Q: What does HSE06 give for O interstitial in an Mo(110)/amorphous Al2O3/Mo(110) stack (2.1 angstrom from the electrode's outer atomic plane at interface no. 1, 8.9×10¹³ per square centimetre) (remark: one site in one model; only its sign was checked against measurements)?
A: The shift of the electron barrier (positive if the effective work function rises) is -0.06 eV.

Q: What does r²SCAN give for La on Ti's site in a stack of orthorhombic Hf0.5Zr0.5O2 between TiN(111) electrodes with 5.6 more O per nm² (in the electrode's outer plane at interface 1, at a site bonded to 3 N + 3 O, 6.3×10¹³ per cm²) (remark: one site in one model; the oxide holds a little charge at the Fermi level; only its sign was checked against measurements)?
A: The shift of the electron barrier (positive if the effective work function rises) is 0.13 eV.

Q: What does r²SCAN give for O on N's site in a stack of monoclinic HfO2(001) between TiN(111) electrodes (0.8 Å from the electrode's outer plane at interface 1, at a site bonded to 6 Ti, 6.3×10¹³ per cm²) (remark: one site in one model; the defect moves or rebonds away from this site; only its sign was checked against measurements)?
A: The shift of the electron barrier (positive if the effective work function rises) is 0.08 eV.

Task: estimate the LAK result for O interstitial in a TaN(001)/amorphous HfO2/TaN(001) stack (2.1 angstrom from the electrode's outer atomic plane at interface no. 1, 8.0×10¹³ per square centimetre) (remark: one site in one model; only its sign was checked against measurements).
Answer: shift of the electron barrier (positive if the effective work function rises) -0.06 eV

Task: estimate the PBEsol result for Al replacing N in the TiN(001) / a-Al2O3 / TiN(001) stack (d = 1.8 Å from the electrode's outermost plane, interface 1, 1 Al + 5 Ti coordination, 8.6×10¹³ cm^-2) (remark: one site in one model; the defect moves or rebonds away from this site; includes a wider rearrangement of the stack; only its sign was checked against measurements).
Answer: shift of the electron barrier (positive if the effective work function rises) -0.31 eV

Task: estimate the r²SCAN result for a vacancy on an O site in a stack of m-ZrO2(010) with TiN(001) electrodes on both sides (d = 2.0 Å from the electrode's outermost plane, interface 2, 1 Ti + 2 Zr coordination, 9.2×10¹³ cm^-2) (remark: one site in one model; includes a wider rearrangement of the stack; only its sign was checked against measurements).
Answer: shift of the electron barrier (positive if the effective work function rises) 0.10 eV

Q: What does r²SCAN give for Si on Zr's site in a stack of orthorhombic Hf0.5Zr0.5O2 between W(001) electrodes with 6.0 more O per nm² (sheet concentration 7.5×10¹³/cm², in orthorhombic Hf0.5Zr0.5O2 at a position bonded to 7 oxygen atoms, 3.5 Å off the electrode's outermost atomic layer at interface 1) (remark: one site in one model; the defect moves or rebonds away from this site; includes a wider rearrangement of the stack; another form of the defect shifts it differently; only its sign was checked against measurements)?
A: The shift of the electron barrier (positive if the effective work function rises) is -0.31 eV.

Task: estimate the r²SCAN result for an O vacancy in a stack of amorphous HfO2 between Ru(0001) electrodes (3.3 Å from the electrode's outer plane at interface 1, in the amorphous HfO2, at a site bonded to 3 Hf, 10.5×10¹³ per cm²) (remark: one site in one model; only its sign was checked against measurements).
Answer: shift of the electron barrier (positive if the effective work function rises) -0.39 eV

Q: What does r²SCAN give for V_N in the a-Al2O3/TaN(001) stack (two TaN(001) electrodes, O excess of 4.8 nm⁻²) (interface 1, electrode-side interfacial plane, coordination 5 Ta, 8.0×10^13 cm^-2) (remark: one site in one model; includes a wider rearrangement of the stack; only its sign was checked against measurements)?
A: The shift of the electron barrier (positive if the effective work function rises) is 0.17 eV.

Q: What does r²SCAN give for an O vacancy in a stack of amorphous Al2O3 between W(110) electrodes (1.3 Å from the electrode's outer plane at interface 2, at a site bonded to 1 Al + 3 W, 8.8×10¹³ per cm²) (remark: one site in one model; only its sign was checked against measurements)?
A: The shift of the electron barrier (positive if the effective work function rises) is -0.06 eV.

Q: What does r²SCAN give for H on O's site in a stack of monoclinic HfO2(010) between Mo(110) electrodes with 5.6 more O per nm² (1.8 Å from the electrode's outer plane at interface 1, at a site bonded to 2 Hf + 1 Mo, 9.4×10¹³ per cm²) (remark: one site in one model; only its sign was checked against measurements)?
A: The shift of the electron barrier (positive if the effective work function rises) is -0.09 eV.

Task: estimate the LAK result for interstitial H in a stack of amorphous HfO2 and amorphous SiO2 between TiN(001) electrodes with 1.7 more O per nm² (1.0 Å from the electrode's outer plane at interface 1 (with the amorphous HfO2), 8.6×10¹³ per cm²) (remark: one site in one model; only its sign was checked against measurements).
Answer: shift of the electron barrier (positive if the effective work function rises) -0.06 eV